Formula & Space group & Theory & Remark & ΔH_mix relative to Li2MgGeS4 (I-4) and Li2MgGeSe4 (I-4) [meV atom⁻¹] \\
\hline
triclinic Li2MgGeSe3S & P1 & HSE06 hybrid DFT & - & 2.810 \\
Li2MgGeSe2S2 & C2 & GAM & doubtful: it includes the strain energy of another functional's geometry & 7.737 \\